First-principles data

* rock salt AlN with Ca on 4.17% of the cation sites and Hf on 4.17% of the cation sites, stress-free, one quasi-random Al44Ca2Hf2N48 cell: r2SCAN+rVV10 volume per cation site 17.30 Å³
* the first transition state in the aqueous oxidation of the Ge-Ge bond of GeH(OH)2-GeH3 (a cluster model of germanium) by HO2⁻, 3 further explicit waters, etchant at 1 mol/L, multistep oxidation; at this point: Ge-O forms: ωB97M-V/SMD//B3LYP-D4 Ge-Ge Wiberg bond order (bond to the leaving group) 0.94, intrinsic atomic orbital charge on the central Ge 1.03 e, intrinsic atomic orbital charge on the leaving Ge 0.25 e, Ge-O Wiberg bond order (forming bond) 0.14
* alpha-Ga2O3 (space group R-3c), Zr on Ga's site, charge +1, no free-carrier scattering, 1e20 defects/cm³, averaged over directions: r2SCAN + T-matrix and Boltzmann transport (remark: this method missed its lab check on dopants that give free carriers; the defect's scattering is probably a little low) lattice thermal conductivity at 300 K (with only the defect's force-constant change) 15.3 W/(m K)
* clean TiN (100) facet, reaction [C2H3O2]* + MoF6 → F* + [C2H3O2]MoF5* at a full inhibitor layer of acetic acid (bound by AcOH → C2H3O2* + ½ H2; 5.6 per nm²), less one molecule per cell,, 1.78 nm² surface unit cell, gas-phase pressure of 10 Pa: transition-state theory on rev-vdW-DF2//r2SCAN+rVV10 (remark: not checked against measurements; with estimated vibrations) Arrhenius activation energy of the reaction from the adsorbed state (400 °C) 2.01 eV, log10 of the rate constant of the reaction from the adsorbed state in s⁻¹ (400 °C) -1.8, log10 of the forward rate per site in s⁻¹, ignoring the reverse reaction (400 °C) -1.8
* reaction CF3CF2CHF2(g) + e⁻ → CHF2CF2⁻(g) + CF3(g), parent molecule: 1,1,1,2,2,3,3-heptafluoropropane: PBE0-D3(BJ)//ωB97X-D3(BJ) (remark: not checked against measurements) thermochemical threshold energy at 0 K 2.37 eV
* the gas-phase reaction WCl5 + SiH(NH2)3 → WHCl4 + SiCl(NH2)3, second reactant: a molecular model of a hydride on nitride; surface modeled: silicon nitride: transition-state theory with Eckart tunneling on r2SCAN-D4//ωB97X-D3(BJ) (remark: not checked against measurements; another of the model's groups binds in the highest saddle, which may lie too low; overstated, as the saddle lies below the reactants; strong spin-orbit coupling is left out) log10 of the rate constant in cm³ molecule⁻¹ s⁻¹ (100 °C, high-pressure limit) -19.4, log10 of the rate constant in cm³ molecule⁻¹ s⁻¹ (200 °C, high-pressure limit) -18.8, log10 of the rate constant in cm³ molecule⁻¹ s⁻¹ (300 °C, high-pressure limit) -18.4, log10 of the rate constant in cm³ molecule⁻¹ s⁻¹ (400 °C, high-pressure limit) -18.1
* amorphous In-Ga-Zn oxide (In:Ga:Zn = 1:1:4), O atom (neighbours Ga at 1.84 Å (which has 4 O), Zn at 1.91 Å (4 O), Zn at 1.98 Å (4 O); 2.44 Å from the defect) at interstitial H (charge 0; as H on metal; nearest metals Zn at 1.7 Å, Zn at 1.8 Å, Ga at 3.1 Å, Ga at 3.2 Å and Zn at 3.7 Å): DFT-r2SCAN (remark: a learned potential made the glass; the structure isn't a minimum in HSE06; this form is never the stable one in HSE06) isotropic ¹⁷O hyperfine coupling -36.6 MHz, principal ¹⁷O hyperfine value (smallest in size) -18.0 MHz, principal ¹⁷O hyperfine value (middle in size) -18.1 MHz, principal ¹⁷O hyperfine value (largest in size) -73.6 MHz
* bare (110) face of tungsten, tetrakis(tert-butoxo)hafnium adsorbed on a full inhibitor layer of butanethiol (bound by BuSH → C4H9* + S* + ½ H2; 2.7 per nm²), less one molecule per cell,, supercell area of 1.48 nm²: optB88-vdW//r2SCAN+rVV10 (remark: not checked against measurements) molecular adsorption energy (negative if bound) -1.55 eV
* 3C-silver, diffusion of the Co_Ag-V_Ag complex, path: the lowest for long-range travel: RPBE (remark: a rival form or path lies close; the same calculation in PBEsol missed its lab check) migration volume (positive if pressure raises the barrier) 3.9 Å³, slope of the migration barrier with tensile biaxial strain in the (111) plane (minimum over orientations) -29 meV/%, slope of the migration barrier with tensile biaxial strain in the (111) plane (maximum over orientations) -13 meV/%, slope of the migration barrier with tensile strain under uniaxial stress along [100] (minimum over orientations) -42 meV/%, slope of the migration barrier with tensile strain under uniaxial stress along [100] (maximum over orientations) 17 meV/%
* gas-phase dissociative electron attachment e⁻ + Co(CO)(NO)(CNMe) → Co(CO)(CNMe) + NO⁻, CNMe: methyl isocyanide: r2SCAN-D4//ωB97X-D3(BJ) (remark: not checked against measurements; the double hybrid and the other functionals disagree) thermochemical threshold energy at 0 K 2.06 eV
* gas-phase reaction AlH2Cl → AlCl + H2: RPBE//PBE0-D3(BJ) (remark: the same calculation in ωB97M-V missed its lab check on main-group barriers) activation enthalpy at 298 K (one step) 282.8 kJ/mol
* a-Si3N4 slab terminated by NH2 (4.3 nm⁻²) and NH (4.3 nm⁻²), (1-ethyl-1,4-cyclohexadiene)(ethylbenzene)ruthenium adsorbed on a full inhibitor layer of butanal (bound by butanal → C4H8O*; 0.9 per nm²), supercell area of 1.16 nm²: transition-state theory on optB88-vdW//r2SCAN+rVV10 (remark: not checked against measurements; one patch of a glass that a learned potential made; the slab has a lower form; with estimated vibrations) Arrhenius activation energy of molecular desorption (250 °C) 1.19 eV, log10 of the rate constant of molecular desorption in s⁻¹ (150 °C) 4.9, log10 of the rate constant of molecular desorption in s⁻¹ (250 °C) 7.7, log10 of the rate constant of molecular desorption in s⁻¹ (350 °C) 9.5
* amorphous In-Ga-Zn oxide (In:Ga:Zn = 1:3:2), Zn atom (bonded to 4 O; 3.82 Å from the defect) at interstitial H (charge -1; as a hydroxyl; nearest metals Ga at 2.4 Å, Ga at 2.5 Å, Zn at 2.6 Å, Zn at 2.7 Å and In at 2.8 Å): HSE06 on r2SCAN geometries (remark: such values missed their lab check; a learned potential made the glass; metals trap two of the electrons, and in HSE06 such forms are almost never as stable as charge +1) quadrupole coupling C_Q of ⁶⁷Zn 27.1 MHz
* clean, 2×1-reconstructed (001) face of silicon, band of the scissor of AsH2 bonded to Ge (one mode per cell) at the reacting site after the step AsH3(g) → AsH2* + H* (at neighbouring atoms of two dimers in one row (bare Ge and bare Ge)), simulation cell of 2.4 nm²: rev-vdW-DF2 (remark: the product may have lower forms) harmonic wavenumber 942 cm-1
* amorphous GaZnO_x (Ga/Zn = 2/1), O atom (neighbours Ga at 1.84 Å (which has 4 O), Ga at 1.84 Å (4 O), Zn at 2.05 Å (4 O); 2.13 Å from the defect) at an O vacancy (charge +2; the missing O was bonded to 1 Ga and 2 Zn; nearest metals Ga at 1.9 Å, Zn at 2.9 Å, Ga at 2.9 Å, Zn at 3.0 Å and Zn at 3.1 Å): LAK on r2SCAN geometries (remark: such values missed their lab check; a learned potential made the glass) quadrupole coupling C_Q of ¹⁷O 4.11 MHz, field-gradient asymmetry η 0.80
* the reaction CH3CHOH* → CH2CHOH* + H* on Ni(111): harmonic transition-state theory on RPBE//rev-vdW-DF2 log10 of the forward rate constant in s⁻¹ (200 °C) 6.9, log10 of the forward rate constant in s⁻¹ (300 °C) 8.0, log10 of the forward rate constant in s⁻¹ (400 °C) 8.7, log10 of the backward rate constant in s⁻¹ (300 °C, per site at unit coverages) 6.1